DFT results

Zr8Pd3Ag [P4/mmm]; DFT (r2SCAN); bulk modulus: 124 GPa
Zr3Co4Ge4 [Immm]; DFT (r2SCAN); bulk modulus: 151 GPa